With r²SCAN, we obtain for NdNi4Cd (F-43m) an imaginary part of the dielectric constant due to interband transitions at 3 eV of 10 and an imaginary part of the dielectric constant due to interband transitions at 5 eV of 9.2.